We ran transition-state theory on optB88-vdW//r²SCAN+rVV10 on bis(ethylcyclopentadienyl)ruthenium adsorbed on a full inhibitor layer of 3-hexyne (bound by hexyne → C6H9* + ½ H2; 3.4 per nm²) on bare W(110) (1.48 nm² cell) (remark: not checked against measurements; with estimated vibrations) and found that its Arrhenius activation energy of molecular desorption (250 °C) is 0.85 eV, its log10 of the rate constant of molecular desorption in s⁻¹ (150 °C) is 8.1, its log10 of the rate constant of molecular desorption in s⁻¹ (250 °C) is 10.1 and its log10 of the rate constant of molecular desorption in s⁻¹ (350 °C) is 11.4.
When the gas-phase reaction GeCl3(NEtMe) → GeCl3(NHMe) + C2H4 is calculated with ωB97M-V//PBE0-D3(BJ) (remark: not checked against measurements), the activation enthalpy at 298 K (one step) is 302.1 kJ/mol, the Gibbs energy of activation at 298 K and 1 bar (one step) is 302 kJ/mol, the Gibbs energy of activation at 500 K and 1 bar (one step) is 302 kJ/mol and the Gibbs energy of activation at 700 K and 1 bar (one step) is 302 kJ/mol.
When an ordered monolayer of the phosphonic acid C12H27O3P (R-PO(OH)2 → RPO3H* + ½ H2, R = dodecyl) on bare Cu(100) substrate (surface density 5.26 molecules per nm², 2 in each cell) is calculated with rev-vdW-DF2 (remark: a proton has passed between the heads, so the equation gives their average form), the number of gauche bonds in the tails is 0 per cell, the mean number of bonds to the surface is 2.5 per molecule and the mean bond length from the molecule's O to the surface's Cu is 2.03 Å.
When a Ga atom (bonded to 5 O; 3.41 Å from the defect) at interstitial H (charge -1; as a hydroxyl; nearest metals Zn at 2.7 Å, Ga at 2.7 Å, Zn at 2.7 Å, In at 2.8 Å and In at 3.0 Å) in amorphous indium gallium zinc oxide with an atomic ratio of In:Ga:Zn = 4:2:3 is calculated with HSE06 on r²SCAN geometries (remark: such values missed their lab check; a learned potential made the glass; metals trap two of the electrons, and in HSE06 such forms are almost never as stable as charge +1; includes a lasting rearrangement of the glass), the quadrupole coupling C_Q of ⁷¹Ga is 20.5 MHz.
When the gas-phase reaction GaCl2(OH) → GaCl2 + OH is calculated with a collision-limit estimate on r²SCAN-D4//PBE0-D3(BJ) (remark: not checked against measurements), the log10 of an upper bound on the high-pressure rate constant in s⁻¹ (200 °C) is -26.3, the log10 of an upper bound on the high-pressure rate constant in s⁻¹ (300 °C) is -18.6 and the log10 of an upper bound on the high-pressure rate constant in s⁻¹ (400 °C) is -13.2.
When the gas-phase reaction P(OEt)3 → P(OH)(OEt)2 + C2H4 is calculated with CCSD(T)//PBE0-D3(BJ) (remark: not checked against measurements), the activation enthalpy at 298 K (one step) is 252.1 kJ/mol.
We ran optB88-vdW//rev-vdW-DF2 on the reaction Ti(N(CH3)2)2* → Ti(CH3NCH2)(N(CH3)2)* + H* on Si/Ti-terminated C54-TiSi2(131) (axes a < b < c) (remark: the same calculation in rev-vdW-DF2 missed its lab check) and found that its activation barrier from the adsorbed reactant is 0.55 eV.
When Ge on Si's site in Si2N2O in Cmc21 (charge -1, spin 1/2, about C1 symmetry, nucleus: N with 2 Si at 1.66 to 1.67 Å and 1 Ge at 1.95 Å, 1.95 Å from the atom with the most spin) is calculated with HSE06 (remark: this charge is never the stable one), the principal ¹⁴N hyperfine value (smallest in size) is 66.9 MHz, the principal ¹⁴N hyperfine value (middle in size) is 67.2 MHz, the principal ¹⁴N hyperfine value (largest in size) is 91.1 MHz and the core-polarization part of the isotropic ¹⁴N hyperfine coupling is -6.86 MHz.
We ran r2SCAN on a Zn atom (bonded to 4 O; 3.27 Å from the defect) at interstitial H (charge -1; as H on metal; nearest metals Zn at 1.5 Å, Zn at 1.9 Å, Zn at 2.3 Å, In at 2.7 Å and Zn at 3.3 Å) in amorphous indium gallium zinc oxide with an atomic ratio of In:Ga:Zn = 2:1:2 (remark: not checked against measurements; a learned potential made the glass; usually not the lowest form at this charge; includes a lasting rearrangement of the glass; without the cell's charged background, about 0.2 eV higher per unit of positive charge; with the core hole its sign may differ) and found that its initial-state Zn 1s binding-energy shift (relative to its element's mean in the defect-free film) is 0.07 eV and its initial-state Zn 1s binding-energy shift (relative to the same atom without the defect) is -0.07 eV.
When NH$_{2}$⁻ formation from W(NH$_{2}$)$_{2}$ by gas-phase DEA with loss of neutral W(NH$_{2}$) is calculated with CCSD(T)//ωB97X-D3(BJ) (remark: not checked against measurements; a ground state's spin is unsure), the thermochemical threshold energy at 0 K is 3.16 eV.
When the fcc Cu(111) / Al-terminated θ-CuAl2(110) junction (bottom-up sequence, lattice matching 4:1 (surface cells), largest strain 2.7%, in-plane rotation of close-packed rows 28° per successive crystal) is calculated with r2SCAN (remark: an idealized interface), the interlayer spacing (between the lower Cu and the upper CuAl2) is 1.95 Å, the shortest Cu-Al distance (between the lower Cu and the upper CuAl2) is 2.43 Å and the shortest Cu-Cu distance (between the lower Cu and the upper CuAl2) is 2.57 Å.
We ran ωB97M-V//PBE0-D3(BJ) on the gas-phase reaction La(OiPr)3 + H2O → La(OH)(OiPr)2 + iPrOH (remark: not checked against measurements; the saddle lies below the separated products; the reactants first form a complex; the barrier from the reactants' complex may be much higher) and found that its activation enthalpy at 298 K (one step, from separated reactants) is -65.2 kJ/mol, its Gibbs energy of activation at 298 K and 1 bar (one step, from separated reactants) is -19 kJ/mol, its Gibbs energy of activation at 500 K and 1 bar (one step, from separated reactants) is 14 kJ/mol and its Gibbs energy of activation at 700 K and 1 bar (one step, from separated reactants) is 46 kJ/mol.
When the etch step *Zr + *OH + HCl(g) → *Zr-Cl + H2O(g) (HCl turning OH into H2O; once the site has reacted with 1 HCl) on bare monoclinic ZrO2(-111) (1.33 nm² cell) is calculated with r²SCAN+rVV10 (remark: other bonds change too), the length of the new Zr-Cl bond in the product is 2.59 Å.
When S bound to the Al vacancy in Al3 Sc1 in Pm$\bar{3}$m (8 Al and 4 Sc around the sulfur atom) is calculated with RPBE on rescaled r²SCAN geometries (remark: not checked against measurements), the binding energy of interstitial S to the vacancy (positive if they attract, without zero-point energy) is 2.75 eV and the binding energy of interstitial S to the vacancy (positive if they attract, with zero-point energy from r2SCAN) is 2.76 eV.
When the band of the O-H stretch of hydrogen-bonded OH bonded to two Al (one mode per cell) at the reacting site after the step O-H* + SiCl4 → O-SiCl3* + HCl on hydroxylated α-Al$_{2}$O$_{3}$(0001) (15.3 bridging OH/nm²) (cell covering 1.4 square nanometres) is calculated with rev-vdW-DF2 (remark: not checked against measurements; the product may have lower forms), the infrared intensity (per cell, field normal to the surface) is 130 km/mol.
We ran scalar-relativistic PBE0 on the Li–Sc pair (neutral atoms, isolated) (lowest state found, referenced to the free atoms) (remark: not checked against measurements) and found that its interaction energy (0.3 Å apart) is 681.7 eV, its interaction energy (0.35 Å apart) is 473.5 eV, its interaction energy (0.4 Å apart) is 338.3 eV, its interaction energy (0.45 Å apart) is 248.8 eV, its interaction energy (0.5 Å apart) is 188.4 eV and its interaction energy (0.6 Å apart) is 115.9 eV.